Calculated properties

compound  space group  functional  V_MLIP (MLIP-relaxed geometry, not DFT-relaxed) [Å^3/atom]  energy of formation ΔE_f from a machine-learned interatomic potential at the geometry optimized with that potential rather than DFT [eV/atom]  MLIP energy above competing phases (MLIP-relaxed structure, no DFT relaxation) [meV/atom]
Ba2HgO2Se  P-6m2  a learned potential, on a structure that the potential relaxed and DFT didn't  27.60  -1.965  134
Mg10Pd11Au2  I4/mmm  a learned potential, on a structure that the potential relaxed and DFT didn't  15.40  -0.678  34
LiLa2MnO6  R-3  a learned potential, on a structure that the potential relaxed and DFT didn't  11.11  -2.840  58
InPO3  Pnma  a learned potential, on a structure that the potential relaxed and DFT didn't  15.97  -1.984  177
LiReAl  P4/nmm  a learned potential, on a structure that the potential relaxed and DFT didn't  15.02  -0.154  62
MgRh2In2  I4/mmm  a learned potential, on a structure that the potential relaxed and DFT didn't  16.90  -0.383  138
Ba2IrGa  P21/m  a learned potential, on a structure that the potential relaxed and DFT didn't  31.18  -0.319  60
Li4Co2O5  P21/m  a learned potential, on a structure that the potential relaxed and DFT didn't  7.80  -1.819  56
Rh2InSn2  P-3m1  a learned potential, on a structure that the potential relaxed and DFT didn't  18.90  -0.493  8
BaHo3Ir3  P4/nmm  a learned potential, on a structure that the potential relaxed and DFT didn't  23.59  -0.660  58
CuGa5S8  F-43m  a learned potential, on a structure that the potential relaxed and DFT didn't  18.12  -0.749  94